Computed values

ωB97M-V//PBE0-D3(BJ) gives the gas-phase reaction ZnHPh → Zn + C6H6 (remark: not checked against measurements; spin-contaminated) a ΔH^‡(298 K), single step of 349.4 kJ/mol, a one-step free-energy barrier, ΔG‡, at T = 298 K and p = 1 bar of 341 kJ/mol, a one-step free-energy barrier, ΔG‡, at T = 500 K and p = 1 bar of 336 kJ/mol and a one-step free-energy barrier, ΔG‡, at T = 700 K and p = 1 bar of 333 kJ/mol.
optB88-vdW//PBE0-D3(BJ) gives the gas-phase reaction SiI3CH2CHCH2 → SiI2CHCHCH2 + HI (remark: the same calculation in ωB97M-V missed its lab check on main-group barriers; the saddle lies below the separated products) a ΔH‡_298 (single step) of 242.1 kJ/mol.
PBE0-D3(BJ)//ωB97M-V gives the gas-phase reaction NiCl2 + H2 → NiHCl + HCl (remark: not checked against measurements; the saddle lies below the separated products; oxidative addition wasn't searched) an enthalpy of activation at 298 K (one step, relative to separated reactants) of 101.4 kJ/mol.
r2SCAN+rVV10//PBE0-D3(BJ) predicts that the gas-phase reaction BH2Br → BBr + H2 (remark: the same calculation in ωB97M-V missed its lab check on main-group barriers) has a ΔH‡_298 (single step) of 360.6 kJ/mol.
PBE0-D3(BJ) predicts that the gas-phase reaction SiCl3N(C(CH3)(NCH3))(CH3) → CH3NC(CH3)NCH2 + SiHCl3 (remark: the same calculation in ωB97M-V missed its lab check on main-group barriers) has a ΔH‡_298 (single step) of 246.4 kJ/mol and a ΔS‡ at 298 K and 1 bar for one step of -17 J/(mol K).
r2SCAN-D4//ωB97X-D3(BJ) gives the gas-phase oxidative addition Ru(CO)4 + NH3 → RuH(NH2)(CO)4 (remark: the same calculation in ωB97M-V missed its lab check on activation energies) a ΔH‡ (298 K, singlet path, vs. separated reactants) of 70.0 kJ/mol.
PW6B95-D3(BJ)//ωB97X-D3(BJ) predicts that the gas-phase silylation AlH(CH3)2 + SiHCl3 → AlH(SiCl3)(CH3) + CH4 (remark: not checked against measurements) has a ΔH‡ (298 K, singlet path, vs. separated reactants) of 109.3 kJ/mol.
CCSD(T)//ωB97X-D3(BJ) predicts that the gas-phase reaction HCl + Si(CH3)(OSiH3)3 → CH4 + SiCl(OSiH3)3 (second reactant: a molecular model of a methyl; surface modeled: a low-k organosilicate) (remark: not checked against measurements) has a ΔH‡ (298 K, singlet path, vs. separated reactants) of 165.3 kJ/mol.
r2SCAN+rVV10//PBE0-D3(BJ) predicts that the gas-phase reaction Al(CH3CH(CH3)O)(C2H5)2 → Al(C2H5)2(CH3) + CH3CHO (remark: the same calculation in ωB97M-V missed its lab check on main-group barriers; the saddle lies below the separated products) has a ΔH‡_298 (single step) of 136.4 kJ/mol.
ωB97M-V//PBE0-D3(BJ) predicts that the gas-phase reaction Zr(vinyl)Cl3 → ZrHCl3 + C2H2 (remark: not checked against measurements; the saddle lies below the separated products) has a ΔH^‡(298 K), single step of 166.0 kJ/mol, a one-step free-energy barrier, ΔG‡, at T = 298 K and p = 1 bar of 168 kJ/mol, a one-step free-energy barrier, ΔG‡, at T = 500 K and p = 1 bar of 168 kJ/mol and a one-step free-energy barrier, ΔG‡, at T = 700 K and p = 1 bar of 169 kJ/mol.
CCSD(T)//ωB97X-D3(BJ) predicts that the gas-phase silylation reaction SiH₂Cl₂ + Si₂Cl₆ → SiHCl₂SiCl₃ + SiHCl₃ (remark: not checked against measurements) has a ΔH‡ (298 K, singlet path, vs. separated reactants) of 286.0 kJ/mol.
PBE0-D3(BJ)//ωB97X-D3(BJ) gives the protolytic elimination of HI from NbI₅ + HCOOH to form Nb(HCOO)I₄ in the gas phase (remark: the same calculation in ωB97M-V missed its lab check on activation energies; the saddle lies below the separated products) a ΔH‡ (298 K, singlet path, vs. separated reactants) of 0.5 kJ/mol.
PBE0-D3(BJ) gives the gas-phase reaction Al(iPr)3 → AlH(iPr)2 + propene (remark: the same calculation in ωB97M-V missed its lab check; the saddle lies below the separated products) a ΔH^‡(298 K), single step of 108.1 kJ/mol and a Δ‡S (one step, 298 K, 1 bar) of -23 J/(mol K).
ωB97M(2)//PBE0-D3(BJ) gives the gas-phase reaction Sb(NEt2)3 → SbH(NEt2)2 + EtN=CHMe (remark: not checked against measurements) a ΔH^‡(298 K), single step of 253.7 kJ/mol.
CCSD(T)//ωB97X-D3(BJ) gives the protolytic elimination of CH₄ from Al(CH₃)₂Cl + N₂H₄ to form Al(NH₂NH)(CH₃)Cl in the gas phase (remark: the same calculation in ωB97M-V missed its lab check on activation energies) a ΔH‡ (298 K, singlet path, vs. separated reactants) of 17.4 kJ/mol.
ωB97M(2)//PBE0-D3(BJ) predicts that the gas-phase reaction Ru(tBu-amd)2(CO)2 + H2 → RuH(tBu-amd)(CO)2 + HtBu-amd (tBu-amd: N,N'-di-tert-butylacetamidinato) (remark: not checked against measurements; oxidative addition wasn't searched) has an enthalpy of activation at 298 K (one step, relative to separated reactants) of 149.8 kJ/mol.
PBE0-D3(BJ) predicts that the gas-phase reaction Nb(NtBu)(NEt2)3 + H2 → Nb(NtBu)H(NEt2)2 + HNEt2 (remark: not checked against measurements) has an enthalpy of activation at 298 K (one step, relative to separated reactants) of 101.4 kJ/mol and an entropy of activation at 298 K and 1 bar (elementary step, from separated reactants) of -133 J/(mol K).
ωB97M(2)//PBE0-D3(BJ) gives the gas-phase reaction VO(OtBu)3 → VO(OH)(OtBu)2 + Me2C=CH2 (remark: not checked against measurements) a ΔH^‡(298 K), single step of 223.0 kJ/mol.
PBE0-D3(BJ) gives the gas-phase reaction Mo(O)HCl2 → MoOCl + HCl (remark: not checked against measurements; the saddle lies below the separated products; the products need a change of spin) a ΔH^‡(298 K), single step of 223.4 kJ/mol and a Δ‡S (one step, 298 K, 1 bar) of 13 J/(mol K).
r2SCAN-D4//PBE0-D3(BJ) predicts that the gas-phase reaction CoCl2 + H2 → CoHCl + HCl (remark: not checked against measurements; the saddle lies below the separated products; oxidative addition wasn't searched) has an enthalpy of activation at 298 K (one step, relative to separated reactants) of 132.3 kJ/mol.
CCSD(T)//PBE0-D3(BJ) predicts that the gas-phase reaction B(NEt2)3 + H2S → B(NEt2)2(SH) + HNEt2 (remark: not checked against measurements; the barrier from the reactants' complex may be much higher) has an enthalpy of activation at 298 K (one step, relative to separated reactants) of 72.5 kJ/mol.
rev-vdW-DF2//PBE0-D3(BJ) predicts that the gas-phase reaction Ti(N(CH3)2)2Cl2 → Ti(CH3NCH2)Cl2 + HN(CH3)2 (remark: the same calculation in ωB97M-V missed its lab check on main-group barriers; the saddle lies below the separated products) has a ΔH‡_298 (single step) of 143.7 kJ/mol.
ωB97M(2)//PBE0-D3(BJ) gives the gas-phase reaction Ge(OMe)4 + H2O → Ge(OH)(OMe)3 + MeOH (remark: not checked against measurements; the barrier from the reactants' complex may be much higher) an enthalpy of activation at 298 K (one step, relative to separated reactants) of 54.5 kJ/mol.
CCSD(T)//PBE0-D3(BJ) gives the gas-phase reaction Ti(iPr)4 → TiH(iPr)3 + propene (remark: not checked against measurements; the saddle lies below the separated products) a ΔH^‡(298 K), single step of 112.6 kJ/mol.
CCSD(T)//PBE0-D3(BJ) gives the gas-phase reaction GaF3 + H2S → GaF2(SH) + HF (remark: not checked against measurements; the saddle lies below the separated products; the reactants first form a complex; the barrier from the reactants' complex may be much higher) an enthalpy of activation at 298 K (one step, relative to separated reactants) of -25.7 kJ/mol.
ωB97M(2)//PBE0-D3(BJ) predicts that the gas-phase reaction Ta(NEt)(OtBu)3 → Ta(NEt)(OH)(OtBu)2 + Me2C=CH2 (remark: not checked against measurements) has a ΔH^‡(298 K), single step of 239.5 kJ/mol.
PBE0-D3(BJ)//ωB97X-D3(BJ) (ωB97X-V for some structures) predicts that the gas-phase silylation reaction MoCl₄ + SiHCl₃ → Mo(SiCl₃)Cl₃ + HCl (remark: not checked against measurements) has an enthalpy barrier at 298 K with respect to the free reactants on the triplet potential energy surface of 132.2 kJ/mol.
ωB97M-V//PBE0-D3(BJ) gives the gas-phase reaction SiF3(NiPr2) → SiHF3 + iPrN=CMe2 (remark: not checked against measurements) a ΔH^‡(298 K), single step of 272.8 kJ/mol, a one-step free-energy barrier, ΔG‡, at T = 298 K and p = 1 bar of 276 kJ/mol, a one-step free-energy barrier, ΔG‡, at T = 500 K and p = 1 bar of 277 kJ/mol and a one-step free-energy barrier, ΔG‡, at T = 700 K and p = 1 bar of 278 kJ/mol.
optB88-vdW//PBE0-D3(BJ) predicts that the gas-phase reaction Pt(CH2CHCH2)2 → PtH(CH2CHCH2) + CH2CCH2 (remark: the same calculation in ωB97M-V missed its lab check on main-group barriers; the saddle lies below the separated products; a bond opens before this saddle, over an unknown barrier) has a ΔH‡_298 (single step) of 122.7 kJ/mol.
PW6B95-D3(BJ)//ωB97X-D3(BJ) predicts that the gas-phase silylation SnCl4 + SiH2Cl2 → Sn(SiHCl2)Cl3 + HCl (remark: not checked against measurements) has a ΔH‡ (298 K, singlet path, vs. separated reactants) of 201.7 kJ/mol.
r2SCAN-D4//PBE0-D3(BJ) predicts that the gas-phase reaction Si(nPr)(OMe)3 + NH3 → Si(nPr)(NH2)(OMe)2 + MeOH (remark: not checked against measurements; the barrier from the reactants' complex may be much higher) has an enthalpy of activation at 298 K (one step, relative to separated reactants) of 110.1 kJ/mol.
PBE0-D3(BJ) predicts that the gas-phase reaction Ru(C2H5)Cp(CO)2 → RuHCp(CO)2 + C2H4 (remark: the same calculation in ωB97M-V missed its lab check on main-group barriers; a bond opens before this saddle, over an unknown barrier) has a ΔH‡_298 (single step) of 199.5 kJ/mol and a ΔS‡ at 298 K and 1 bar for one step of 2 J/(mol K).